Calculated properties

compound & space group & theory & result & experiment \\
\hline
VO2 & C2 & r2SCAN+U & density 4.02 g/cm³; energy above competing phases 9 meV/atom & VO2 (P21/c): density 4.65 g/cm³ \\
Ga1 In1 N2 & I-42d, no. 122 & r²SCAN & density 6.62 g/cm³; energy above competing phases 33 meV/atom; cohesive energy 4.05 eV/atom & - \\
Co2 In4 Sc5 & Pbam, no. 55 & r²SCAN & density 6.13 g/cm³; energy above competing phases 2 meV/atom; cohesive energy 4.05 eV/atom; states at Fermi level 0.48 per eV per atom & - \\
Fe13 Ge2 & P-1, no. 2 & r²SCAN & density 8.07 g/cm³; energy above competing phases 11 meV/atom; cohesive energy 4.61 eV/atom; states at Fermi level 0.51 per eV per atom & - \\
anhydrous magnesium perchlorate & P21/c, no. 14 & r²SCAN & density 2.62 g/cm³; energy above competing phases 83 meV/atom; cohesive energy 2.99 eV/atom & density 2.6 g/cm³ (anhydrous) \\
GaSiO3 & C2/c & r²SCAN & density 4.33 g/cm³; energy above competing phases 199 meV/atom; cohesive energy 5.53 eV/atom & - \\
Mg30CrVO32 & P4/mmm & r2SCAN+U & density 3.72 g/cm³; energy above competing phases 22 meV/atom & - \\
W5N6 & P63/mcm & r2SCAN+rVV10 & density 14.45 g/cm³; cohesive energy 6.84 eV/atom; states at Fermi level 0.023 per eV per atom & - \\
BaBS3 & P1 & r2SCAN+rVV10 & density 3.24 g/cm³; energy above competing phases 53 meV/atom; cohesive energy 4.82 eV/atom & - \\
Fe3O4 & Imma & r2SCAN+U & density 5.11 g/cm³ & Fe3O4 (Fd-3m): density 5.2 g/cm³ (293 K) \\
Tl2WO4 & C2 & r2SCAN+rVV10 & density 8.26 g/cm³; energy above competing phases -8 meV/atom; cohesive energy 5.24 eV/atom & Tl2WO4 (hexagonal): density 7.854 g/cm³ \\
Ba3TmRu2O9 & P63/mmc & r²SCAN & density 7.15 g/cm³; energy above competing phases -3 meV/atom & - \\